Computed values

Crystal  Symmetry  Case  Theory  Lateral strain ε_lat parallel to [1-10] at 15% axial extension [%]  Lateral strain ε_lat parallel to [1-10] at 16.3% axial extension [%]  Lateral strain ε_lat parallel to [1-10] at 17.5% axial extension [%]  Lateral strain ε_lat parallel to [1-10] at 18.8% axial extension [%]  Lateral strain ε_lat parallel to [1-10] at 20% axial extension [%]
In1 P1  F-43m, No. 216  periodically ordered alloy containing 1 Al_In per 8 In lattice sites, neutral In7AlP8 cell of symmetry F-43m, in tension along [111], other stresses relaxed  r2SCAN  -2.0  -2.0  -2.0  -1.9  -1.8